DFT results

At the PBEsol on rescaled r2SCAN geometries level, Br trapped at a vacancy in Cu in Fm-3m (vacancies in equilibrium, under 1 bar each of HBr and H2, if no compound forms) (remark: not checked against measurements) shows a log10 of the solubility in Br atoms per host atom (100 °C) of -38.6, a log10 of the solubility in Br atoms per host atom (400 °C) of -23.4 and a log10 of the solubility in Br atoms per host atom (800 °C) of -16.3.
At the PBEsol on rescaled r2SCAN geometries level, an interstitial Br atom in Ta2N in P-31m, #162 (HBr/H2 atmosphere at 1 bar per gas, in the absence of compound formation) (remark: not checked against measurements; the lowest interstitial has a host atom off its site, which may take a high barrier to reach; in the undisturbed crystal it would dissolve less, bind to vacancies more strongly and perhaps move faster; the small cell strains the interstitial, raising its energy) shows a log10 of the solubility in Br atoms per host atom (100 °C) of -111.6, a log10 of the solubility in Br atoms per host atom (400 °C) of -64.2 and a log10 of the solubility in Br atoms per host atom (800 °C) of -42.2.
According to PBEsol on rescaled r2SCAN geometries, interstitial Br in TiAl in P4/mmm (under 1 bar each of HBr and H2, if no compound forms) (remark: not checked against measurements; run without spin, though r2SCAN would give the crystal moments) has a log10 of the solubility in Br atoms per host atom (100 °C) of -56.6, a log10 of the solubility in Br atoms per host atom (400 °C) of -33.9 and a log10 of the solubility in Br atoms per host atom (800 °C) of -23.2.
At the RPBE on rescaled r2SCAN geometries level, an interstitial Br atom in PtAl2 in Fm-3m, #225 (Br pushes one Pt aside and takes its lattice position, HBr/H2 atmosphere at 1 bar of each gas, barring compound formation) (remark: not checked against measurements; the lowest interstitial has a host atom off its site, which may take a high barrier to reach; in the undisturbed crystal it would dissolve less, bind to vacancies much more strongly and perhaps move faster) shows a log10 of the solubility in Br atoms per host atom (100 °C) of -30.8, a log10 of the solubility in Br atoms per host atom (400 °C) of -18.9 and a log10 of the solubility in Br atoms per host atom (800 °C) of -13.3.
According to PBEsol on rescaled r2SCAN geometries, an interstitial Br atom in W in Pm-3n, #223 (HBr/H2 atmosphere at 1 bar per gas, in the absence of compound formation) (remark: not checked against measurements) has a log10 of the solubility in Br atoms per host atom (100 °C) of -127.1, a log10 of the solubility in Br atoms per host atom (400 °C) of -73.1 and a log10 of the solubility in Br atoms per host atom (800 °C) of -47.9.
According to r²SCAN, an interstitial Br atom in TaN in P-62m, #189 (Br pushes one N aside and takes its lattice position, Br2 atmosphere at 1 bar, barring compound formation) (remark: not checked against measurements; the small cell strains the interstitial, raising its energy) has a log10 of the solubility in Br atoms per host atom (100 °C) of -128.6, a log10 of the solubility in Br atoms per host atom (400 °C) of -73.7 and a log10 of the solubility in Br atoms per host atom (800 °C) of -48.1.
At the PBEsol on rescaled r2SCAN geometries level, an interstitial Br atom in TaC in Fm-3m, #225 (Br pushes one C aside and takes its lattice position, HBr/H2 atmosphere at 1 bar of each gas, barring compound formation) (remark: not checked against measurements; the small cell strains the interstitial, raising its energy) shows a log10 of the solubility in Br atoms per host atom (100 °C) of -152.2, a log10 of the solubility in Br atoms per host atom (400 °C) of -86.5 and a log10 of the solubility in Br atoms per host atom (800 °C) of -56.0.
According to r2SCAN+rVV10 on rescaled r2SCAN geometries, an interstitial Br atom in OsAl in Pm-3m, #221 (at 1 bar Br2, assuming no compound formation) (remark: not checked against measurements; the small cell strains the interstitial, raising its energy) has a log10 of the solubility in Br atoms per host atom (100 °C) of -115.7, a log10 of the solubility in Br atoms per host atom (400 °C) of -66.4 and a log10 of the solubility in Br atoms per host atom (800 °C) of -43.5.
At the r2SCAN+rVV10 on rescaled r2SCAN geometries level, an interstitial Br atom in CoSi in P213, #198 (at 1 bar Br2, assuming no compound formation) (remark: not checked against measurements; the small cell strains the interstitial, raising its energy) shows a log10 of the solubility in Br atoms per host atom (100 °C) of -154.4, a log10 of the solubility in Br atoms per host atom (400 °C) of -87.7 and a log10 of the solubility in Br atoms per host atom (800 °C) of -56.8.
According to PBEsol on rescaled r2SCAN geometries, an interstitial Br atom in TiAl3 in I4/mmm, #139 (Br pushes one Al aside and takes its lattice position, Br2 atmosphere at 1 bar, barring compound formation) (remark: not checked against measurements) has a log10 of the solubility in Br atoms per host atom (100 °C) of -61.9, a log10 of the solubility in Br atoms per host atom (400 °C) of -36.1 and a log10 of the solubility in Br atoms per host atom (800 °C) of -24.1.